DFT results

Crystal	Space group	Case	Functional	Remark	Result
diamond (space group Fd-3m) doped with 0.781 at.% substitutional gallium on carbon sites (1.4×10²¹ atoms/cm³)	-	periodic charge-neutral doping, pristine r2SCAN lattice constants, SOC not included	TASK on r2SCAN geometries	not checked against measurements; its carriers are neither clearly free nor bound	net magnetic moment per dopant 0.23 μ_B; Ga local moment 0.04 μ_B; magnetic moment on the atoms neighboring Ga 0.07 μ_B
gallium(III) nitride	-	iron-sulfur pair (Fe_Ga–S_N), charge 0, spin 2, about Cs symmetry, nucleus: Ga with 4 N at 1.91 to 1.97 Å, 3.15 Å from the atom with the most spin, mean of 2 alike	HSE06	the isotropic part lacks core polarization	⁶⁹Ga isotropic hyperfine coupling 14.5 MHz; b(⁶⁹Ga) (axial hf term, A∥ = a + 2b) 0.90 MHz
monoclinic (P21/c) HfO2 with Y on 6.25% of the cation sites and compensating vacancies on 1.56% of the O sites	-	clamped to the polar phase's (001) plane at +3% biaxial strain, in its own lowest orientation, one quasi-random Hf30Y2O63 cell	LDA	not checked against measurements	relative energy (polar Pca2_1 film = 0) -106.1 meV per formula unit
zinc(II) oxide	-	manganese on the zinc site (Mn_Zn), charge state +1, 4 unpaired electrons, free-carrier scattering neglected, defect concentration 1 × 10²⁰ cm⁻³	HSE06 (partly with r2SCAN force constants) + T-matrix and Boltzmann transport	the same calculation in r2SCAN missed its lab check on dopants that give free carriers; the defect's scattering is probably a little low; leaves out scattering by the defect's spin or reorientation; from a small supercell, whose images affect the defect strongly	lattice thermal conductivity perpendicular to the c axis at 300 K 37.7 W/(m K); c-axis lattice thermal conductivity κL at 300 K 39.7 W/(m K)
second transition state in the aqueous oxidation of the Si-Si bond of Si(OH)-Si at a corner of a ten-atom cage cut from silicon and capped with H, as on a (111) face (a cluster model of silicon) by peracetic acid with HF	-	3 further explicit waters, etchant at 1 mol/L, its parts already together, multistep oxidation; at this point: Si-O forms, Si-Si breaks and O-O breaks	ωB97M-V/SMD//B3LYP-D4	-	Wiberg index of the scissile Si–Si bond to the leaving group 0.77; IAO partial charge of the central Si 0.80 e; IAO atomic charge on the departing Si atom 0.18 e
interstitial O near the interface of amorphous ZrO2 on amorphous Al2O3	-	2.6 Å into the amorphous Al2O3 from interface 2, bonded to 2 Al + 1 O at charge +2, bonded to 3 Al at charge -2	TASK	one site in one model; the defect moves or rebonds away from this site; its depth differs with its charge; the same calculation in HSE06 missed its lab check	effective correlation energy U for defect charge q = 0 1.01 eV
HZO	P1̄	platinum on the zirconium site (Pt_Zr), ordered alloy	r2SCAN with HSE06 band edges	spin-orbit coupling matters here, and is left out; less sure for a partly filled d or f shell; a lower state may be missing; the carriers may be the host's own; a charge may not be stable; the host's gap may be too narrow	(+/2+) double donor level above the valence band 0.34 eV; (+/2+) double donor level below the conduction band 5.04 eV
GaAlSb2	P-4m2	C on Al's site, an ordered alloy, in the growth that favours it most, with chemical potentials relative to the elements of 0 eV for C and -0.48 eV for Al	r2SCAN+rVV10 with HSE06 band edges	not checked against measurements	formation energy E_f of the defect with charge +1 for a Fermi level at the top of the valence band 3.47 eV; formation energy E_f of the defect with charge 0 for a Fermi level at the top of the valence band 4.14 eV; formation energy E_f of the defect with charge -1 for a Fermi level at the top of the valence band 5.13 eV; E_form (EF at midgap) 4.02 eV
In-Ga-O in the amorphous phase (In:Ga at. ratio 1:2)	-	O atom (bonded to 1 In and 2 Ga; 2.57 Å from the defect) at interstitial H (charge -1; as a hydroxyl; nearest metals Ga at 2.5 Å, In at 2.7 Å, Ga at 3.1 Å, In at 3.2 Å and Ga at 3.2 Å)	HSE06 on r2SCAN geometries	such values missed their lab check; a learned potential made the glass; the structure isn't a minimum in HSE06; metals trap two of the electrons, and in HSE06 such forms are almost never as stable as charge +1; includes a lasting rearrangement of the glass	¹⁷O C_Q 5.39 MHz
palladium cluster containing 3 atoms, supported on silver(111)	-	lowest-energy structure found, unreacted with the surface	r2SCAN+rVV10	this method missed its lab check; this method wrongly makes the bulk metal magnetic	formation energy per atom relative to the bulk metal 0.99 eV
InGaZnO₄ (amorphous)	-	O atom (neighbours Ga at 1.85 Å (which has 3 O), Zn at 1.91 Å (3 O), Zn at 1.98 Å (4 O); 2.87 Å from the defect) at an O vacancy holding one H (charge 0; as H on metal; the missing O was bonded to 2 Ga and 2 Zn; nearest metals Zn at 1.7 Å, Zn at 2.0 Å, Ga at 2.2 Å, Ga at 2.4 Å and Zn at 3.4 Å)	LAK on r2SCAN geometries	a learned potential made the glass; this form is never the stable one in HSE06	spin-up minus spin-down s-electron count in the atomic PAW sphere 0.006 electrons; p-orbital spin population in the atom's PAW sphere 0.059 electrons
vanadium aluminum carbide	P6₃/mmc	O trapped at a vacancy of V	PBEsol on rescaled r2SCAN geometries	not checked against measurements	log10 of the vacancy-to-host-atom ratio at which half of the oxygen is trapped at 100 °C -5.6; log10 of the vacancy-to-host-atom ratio at which half of the oxygen is trapped at 400 °C -3.4; log10 of the vacancy-to-host-atom ratio at which half of the oxygen is trapped at 800 °C -2.3